* the aqueous cleavage of the In-As bond of In(OH)2(H2O)-AsH2 (a cluster model of InAs) by OH⁻, 3 further explicit waters, etchant at 1 mol/L, hydrolysis: r²SCAN-D4/SMD//B3LYP-D4 (remark: this method missed its lab check; includes the metal's uptake of water; the metal may hold too few waters) ΔG_TS1 vs. separate reactants (In-As breaking, 25 °C) 57.0 kJ mol⁻¹
* neutral aqueous hydrolysis of SiF3–NHCH3 (a cluster mimicking SiCN) at the Si–N bond, associative reaction in pure water with 3 more waters included explicitly: LC-ωPBE-D3(BJ)/SMD//B3LYP-D4 (remark: this method missed its lab check; in ωB97M-V/SMD it lies below a neighboring minimum, so is no barrier from that side) relative Gibbs energy of TS1 (Si-O formation, 25 °C, separated reactants taken as zero) 26.5 kJ mol⁻¹, free energy at 25 °C of the third activated complex (2 hydrogen transfers) with the separated reactants taken as zero 10.8 kJ mol⁻¹
* gallium silicate model compound Si(OH)3-OGa(OH)2(H2O) undergoing H3PO4-facilitated Si–O hydrolysis in water, 3 additional explicit H₂O, etchant at 1 mol L⁻¹, associative reaction path: ωB97M-V/C-PCM//B3LYP-D4 (remark: this method missed its lab check; includes the metal's uptake of water; the metal may hold too few waters; forms with a further bridge, which can be much lower, were left out) Gibbs free energy of the first transition state (Si-O bond formation and 2 H transfers) relative to the separated reactants at 25 °C 47.9 kJ mol⁻¹, Gibbs free energy change for forming the intermediate adduct from the separated reactants at 25 °C 12.0 kJ mol⁻¹, free energy of the second transition state (Si–O bond breaking) relative to the isolated reactants at 25 °C 30.7 kJ mol⁻¹
* SiHF2-SiH3 + ClO⁻ reaction in water (Si–Si bond oxidation, silicon cluster model), 3 extra explicit H2O, [etchant] = 1 M, multistep oxidation pathway: DLPNO-CCSD(T)/CBS//B3LYP-D4 plus ωB97M-V/SMD solvation (remark: this method missed its lab check; the vibrations don't confirm a saddle) relative Gibbs energy of TS1 (Si-O formation, 25 °C, separated reactants taken as zero) 37.1 kJ mol⁻¹
* aqueous cleavage of the Si-N bond of the silicon oxynitride cluster model Si(OSiH3)(NH2)2-NHSiH3 by HF with H3PO4, 3 additional explicit water molecules, 1 M preassociated etchant, associative pathway: ωB97M-V/SMD//B3LYP-D4 (remark: this method missed its lab check) relative Gibbs energy of TS1 (Si-F formation, 25 °C, separated reactants taken as zero) 1.1 kJ mol⁻¹, free energy of intermediate 1 (adduct) at 25 °C with respect to the separated reactants -46.0 kJ mol⁻¹, ΔG(separated reactants → adduct Int2) at 25 °C -73.7 kJ mol⁻¹, ΔG(TS3, Si–O formation) vs. separated reactants at 25 °C -37.8 kJ mol⁻¹, Int3 adduct free energy vs. free reactants (25 °C) -69.4 kJ mol⁻¹, Gibbs free energy of the fourth transition state (2 H transfers) relative to the separated reactants at 25 °C -57.0 kJ mol⁻¹
* HO2⁻-mediated oxidation of the Si-Si bond of SiF3-Si(SiH3)2GeH3 (cluster model for SiGe) in water, 3 extra explicit H2O, [etchant] = 1 M, multistep oxidation pathway: ωB97M-V/C-PCM//B3LYP-D4 (remark: this method missed its lab check; no saddle was found, so a constrained structure stands in for it) relative Gibbs energy of TS1 (Si-O formation, 25 °C, separated reactants taken as zero) 23.4 kJ mol⁻¹
* the aqueous cleavage of the Si-Br bond of Si(SiH3)3-Br (a cluster model of silicon after a halogen's etch) by F⁻, 1 further explicit water, etchant at 1 mol/L, associative path: r²SCAN-D4/SMD//B3LYP-D4 (remark: this method missed its lab check; no saddle was found, so a constrained structure stands in for it; in ωB97M-V/SMD it lies below a neighboring minimum, so is no barrier from that side; with so few waters the separated reactants lie too high, so the etchant seems too reactive) relative Gibbs energy of TS1 (Si-F formation, 25 °C, separated reactants taken as zero) 17.0 kJ mol⁻¹
* the aqueous cleavage of the Zr-O bond of ZrF3-OZr(OH)3 (a cluster model of ZrO2) by HF with H3O⁺, 3 further explicit waters, etchant at 1 mol/L, its parts already together, a path on which the metal first binds the new group: LC-ωPBE-D3(BJ)/SMD//B3LYP-D4 (remark: this method missed its lab check; includes the metal's uptake of water; the metal may hold too few waters; forms with a further bridge, which can be much lower, were left out) Gibbs free energy of the first transition state (Zr-F bond formation and H transfer) relative to the separated reactants at 25 °C -103.3 kJ mol⁻¹, Gibbs free energy of the intermediate (bond intact, new non-water ligand on the metal) relative to the separated reactants at 25 °C -169.9 kJ mol⁻¹, free energy of the second transition state (Zr–O bond breaking) relative to the isolated reactants at 25 °C -126.6 kJ mol⁻¹
* solution-phase Si-Si bond oxidation of Si(OH)3-SiH2F (Si cluster model, oxidizer: H2O2, solvent: water), 3 extra explicit H2O, [etchant] = 1 M, multistep oxidation pathway: ωB97M-V/SMD//B3LYP-D4 (remark: this method missed its lab check; in ωB97M-V/SMD it lies below a neighboring minimum, so is no barrier from that side) Gibbs free energy of the first transition state (Si-O bond formation and H transfer) relative to the separated reactants at 25 °C 32.9 kJ mol⁻¹
* the aqueous cleavage of the Si-O bond of SiF3-OSiH3 (a cluster model of SiO2) by F⁻, 2 further explicit waters, etchant at 1 mol/L, associative path: LC-ωPBE-D3(BJ)/SMD//B3LYP-D4 (remark: this method missed its lab check; no saddle was found, so a constrained structure stands in for it) relative Gibbs energy of TS1 (Si-F formation, 25 °C, separated reactants taken as zero) 29.5 kJ mol⁻¹
* Ge–Ge bond-breaking reaction of NH4⁺/HF2⁻ with GeH(GeH3)2-GeH3, a cluster model for germanium, in water, 3 extra explicit H2O, [preassociated etchant] = 1 M, direct route, no adduct: r²SCAN-D4/SMD//B3LYP-D4 (remark: this method missed its lab check; no saddle was found, so a constrained structure stands in for it) relative Gibbs free energy of TS1 (Ge-F bond making, Ge-Ge bond breaking, 25 °C, separated reactants = 0) 157.9 kJ mol⁻¹
* aqueous cleavage of the In-O bond of In(OH)2(H2O)-OZn(OH)(H2O)2 (a cluster model of an oxide of In, Ga, Zn or Sn, such as IGZO or ITO) by oxalic acid, with 3 extra explicit water molecules and 1 M etchant, route where the new group first attaches to the metal: ωB97M-V/C-PCM//B3LYP-D4 (remark: this method missed its lab check; includes the metal's uptake of water; the metal may hold too few waters; forms with a further bridge, which can be much lower, were left out) relative Gibbs energy of TS1 (In-O formation, 25 °C, separated reactants taken as zero) -75.7 kJ mol⁻¹, relative Gibbs energy of intermediate 1 (bond intact, new group other than H2O on the metal center, 25 °C, separated reactants = 0) -105.8 kJ mol⁻¹, relative free energy of TS2 at 25 °C (In-O bond formation, separated reactants taken as zero) -100.4 kJ mol⁻¹, ΔG(separated reactants → Int2) at 25 °C, with the bond still intact and a new ligand other than water on the metal -135.6 kJ mol⁻¹, ΔG(TS3, In–O cleavage + H transfer) vs. separated reactants at 25 °C -82.3 kJ mol⁻¹
* H3PO4-facilitated water attack on cluster-modeled SiGe (SiH(OH)2-GeH3) with Si-Ge bond rupture in an aqueous medium, 3 additional explicit H₂O, etchant at 1 mol L⁻¹, associative reaction path: LC-ωPBE-D3(BJ)/SMD//B3LYP-D4 (remark: this method missed its lab check; in ωB97M-V/SMD it lies below a neighboring minimum, so is no barrier from that side) Gibbs free energy of the first transition state (Si-O bond formation and H transfer) relative to the separated reactants at 25 °C 77.4 kJ mol⁻¹, relative Gibbs energy of the third transition state (hydrogen transfer, 25 °C, separated reactants = 0) 69.6 kJ mol⁻¹
* wet chemical oxidation of the Si-Ge bond in SiGe (cluster model SiH2(GeH3)-GeH3) by aqueous H2O2, 6 extra explicit H2O, [etchant] = 1 M, multistep oxidation pathway: ωB97M-V/SMD//B3LYP-D4 (remark: this method missed its lab check; in ωB97M-V/SMD it lies below a neighboring minimum, so is no barrier from that side) Gibbs free energy of the first transition state (Si-O bond formation and H transfer) relative to the separated reactants at 25 °C 89.5 kJ mol⁻¹
* reaction of the SiGe oxide model cluster Si(OH)3-OGe(OH)3 with H3PO4 and H3O⁺ in water that breaks the Si–O bond, 3 additional explicit water molecules, 1 M preassociated etchant, associative pathway: r²SCAN-D4/SMD//B3LYP-D4 (remark: this method missed its lab check; in ωB97M-V/SMD it lies below a neighboring minimum, so is no barrier from that side) relative Gibbs energy of TS1 (Si-O formation, 25 °C, separated reactants taken as zero) 43.8 kJ mol⁻¹, G(TS3, Si-O breaking) − ΣG(isolated reactants) at 25 °C 56.2 kJ mol⁻¹
* reaction of the silicon oxynitride model cluster SiF3-OSi(NH2)3 with H3PO4 in water to break the Si–O bond, 3 additional explicit H₂O, etchant at 1 mol L⁻¹, associative reaction path: PBE0-D3(BJ)/SMD//B3LYP-D4 (remark: this method missed its lab check; no saddle was found, so a constrained structure stands in for it) relative Gibbs energy of TS1 (Si-O formation, 25 °C, separated reactants taken as zero) -4.3 kJ mol⁻¹
* acid hydrolysis of the Si–C bond in the low-k organosilicate cluster model Si(OH)3-CH3 by aqueous H3O⁺, without additional explicit water molecules, etchant 1 mol L⁻¹, direct path (no adduct): ωB97M-V/C-PCM//B3LYP-D4 (remark: this method missed its lab check; with so few waters the separated reactants lie too high, so the etchant seems too reactive) ΔG‡ of the first step (H transfer) measured from the separated reactants at 25 °C 108.6 kJ mol⁻¹, G(intermediate) − G(separated reactants) with the bond still intact at 25 °C 75.5 kJ mol⁻¹, Gibbs energy of the second transition state relative to the separated reactants (Si-O forms and Si-C breaks, 25 °C) 88.2 kJ/mol, relative free energy of the product complex (PC) at 25 °C, with the sum of the isolated reactants set to zero -54.3 kJ mol⁻¹
* the aqueous cleavage of the Si-O bond of SiF3-OSiH3 (a cluster model of SiO2) by water (helped by acetic acid), 3 further explicit waters, etchant at 1 mol/L, associative path: ωB97M-V/C-PCM//B3LYP-D4 (remark: this method missed its lab check; no saddle was found, so a constrained structure stands in for it) relative Gibbs energy of TS1 (Si-O formation, 25 °C, separated reactants taken as zero) 32.4 kJ mol⁻¹
* the aqueous cleavage of the Si-O bond of Si(CH3)2(OH)-OH (a cluster model of a low-k organosilicate) by acid hydrolysis with H3O⁺, 3 further explicit waters, etchant at 1 mol/L, associative path: ωB97M-V/SMD//B3LYP-D4 (remark: this method missed its lab check; in ωB97M-V/SMD it lies below a neighboring minimum, so is no barrier from that side; probably too high, as the hydronium must stay beside the bond) Gibbs free energy of the first transition state (Si-O bond formation and H transfer) relative to the separated reactants at 25 °C 72.5 kJ mol⁻¹, ΔG(TS2, Si–O cleavage + H transfer) vs. separated reactants at 25 °C 71.3 kJ mol⁻¹
* H2O2 oxidation of the Si-Si bond in SiF3-SiF3, a cluster model of silicon, in water, 3 extra explicit H2O, [etchant] = 1 M, multistep oxidation pathway: LC-ωPBE-D3(BJ)/SMD//B3LYP-D4 (remark: this method missed its lab check; in ωB97M-V/SMD it lies below a neighboring minimum, so is no barrier from that side) relative Gibbs energy of TS1 (Si-O formation, 25 °C, separated reactants taken as zero) 9.4 kJ mol⁻¹, Gibbs energy of the second transition state relative to the separated reactants (25 °C) 10.3 kJ/mol, Gibbs energy of the fourth transition state relative to the separated reactants, Si-O forms and H transfer, 25 °C -10.7 kJ mol⁻¹
* aqueous oxidation of the Si-B bond of SiF3-BH3⁻ (a cluster model of boron-doped silicon) by peracetic acid, 3 extra explicit H2O, [etchant] = 1 M, multistep oxidation pathway: LC-ωPBE-D3(BJ)/SMD//B3LYP-D4 (remark: this method missed its lab check; in ωB97M-V/SMD it lies below a neighboring minimum, so is no barrier from that side) Gibbs free energy of the first transition state (Si-O bond formation and 2 H transfers) relative to the separated reactants at 25 °C 95.4 kJ mol⁻¹
* aqueous cleavage of the Si-N bond of the silicon-rich nitride cluster model Si(SiH3)2(NH2)-NHSiH3 by H3PO4, 3 additional explicit H₂O, etchant at 1 mol L⁻¹, associative reaction path: ωB97M-V/SMD//B3LYP-D4 (remark: this method missed its lab check; no saddle was found, so a constrained structure stands in for it) relative Gibbs energy of TS1 (Si-O formation, 25 °C, separated reactants taken as zero) 19.1 kJ mol⁻¹, G(TS3, Si-N breaking) − ΣG(isolated reactants) at 25 °C -9.8 kJ mol⁻¹
* the aqueous oxidation of the Si-Si bond of SiH(SiH3)F-SiH3 (a cluster model of silicon) by H2O2 with HF, 3 further explicit waters, etchant at 1 mol/L, its parts already together, multistep oxidation: ωB97M-V/C-PCM//B3LYP-D4 (remark: this method missed its lab check; in ωB97M-V/SMD it lies below a neighboring minimum, so is no barrier from that side) Gibbs free energy of the first transition state (Si-O bond formation and H transfer) relative to the separated reactants at 25 °C 48.5 kJ mol⁻¹
* the aqueous oxidation of the Si-Si bond of SiF-Si at a corner of a ten-atom cage cut from silicon and capped with H, as on a (111) face (a cluster model of silicon) by ClO⁻, 3 further explicit waters, etchant at 1 mol/L, multistep oxidation: ωB97M-V/SMD//B3LYP-D4 (remark: this method missed its lab check; the vibrations don't confirm a saddle) relative Gibbs energy of TS1 (Si-O formation, 25 °C, separated reactants taken as zero) 40.9 kJ mol⁻¹